Calculated properties

| Formula | Symmetry | Method | Remark | Result |
|---|---|---|---|---|
| orthorhombic BaI2 | Pnma | r2SCAN+rVV10 | - | elastic constant (C11) 35.8 GPa; elastic constant (C12) 19.7 GPa; elastic constant (C13) 15.3 GPa; elastic constant (C22) 29.6 GPa; elastic constant (C23) 20.3 GPa; elastic constant (C33) 42.8 GPa |
| Sc2Se2S | C2/m | r²SCAN | - | mean Bader charge (Sc) 1.83 e; mean Bader charge (Se) -1.19 e; mean Bader charge (S) -1.27 e |
| BaPt2Ge2 | C2/c | r²SCAN | - | calculated band gap 0.0 eV |
| CsFe2PuCl8 | C2 | r2SCAN+U+rVV10 | - | energy of formation -1.7 eV/atom |
| La2Ni4PtAs3 | P-4m2 | r²SCAN | - | states at the Fermi level per eV per atom of its element (La 5d) 0.52; states at the Fermi level per eV per atom of its element (La 4f) 0.10; states at the Fermi level per eV per atom of its element (Ni 3d) 0.87; states at the Fermi level per eV per atom of its element (Pt 5d) 0.61; states at the Fermi level per eV per atom of its element (As 4s) 0.025; states at the Fermi level per eV per atom of its element (As 4p) 0.42 |
| Ba2InSbTe5 | Cmc2_1 | r2SCAN+rVV10 | - | gap slope with pressure 5.5 meV/GPa; calculated gap slope with log volume -0.18 eV; calculated least direct gap slope with log volume -0.17 eV; hydrostatic bulk modulus 33.0 GPa |
| Ni5Pt4Cu | C2/m | r²SCAN | - | field gradient Vzz (Cu) -0.60 ×10²¹ V/m²; field gradient's asymmetry (Cu) 0.92; quadrupole coupling size (Cu) 3.17 MHz; highest NQR line (Cu) 1.79 MHz |
| ScZr2Pd3 | P4/mmm | r²SCAN | - | mean Bader basin volume (Sc) 10.7 Å³; mean Bader basin volume (Zr) 14.8 Å³; mean Bader basin volume (Pd) 23.2 Å³ |
| Rb2LiUS4 | P2/m | r2SCAN+rVV10 | - | electron mass (along b) 16 m_e; electron mass (along a) 22 m_e |
| LiBr·H2O | Cmcm | r²SCAN | - | mean Bader charge (Li) 0.91 e; mean Bader charge (O) -1.30 e; mean Bader charge (H) 0.60 e; mean Bader charge (Br) -0.83 e |
| NaYZnSe3 | P21/m | r2SCAN+rVV10 | - | volume 26 Å³/atom |
| GdInI | P-3m1 | r2SCAN+rVV10 | - | sizes of spin moments (with spin-orbit coupling, Gd) 7.10 μB |
| Ir(SO4)2 | C2/m | r2SCAN+rVV10 | - | gap slope with pressure -64.2 meV/GPa; calculated gap slope with log volume 1.11 eV; calculated least direct gap slope with log volume 1.11 eV; log moment slope with log volume 0.07; hydrostatic bulk modulus 17.3 GPa |
| ZrRhCu2 | I-4m2 | r²SCAN | - | mean Bader basin volume (Zr) 12.7 Å³; mean Bader basin volume (Rh) 18.5 Å³; mean Bader basin volume (Cu) 13.5 Å³ |
| BaYCuO3 | Cmcm | r²SCAN | elastically unstable | density 5.49 g/cm³ |
| CdMnIn2Cl6 | R-3 | r2SCAN+U+rVV10 | - | calculated band gap 3.0 eV |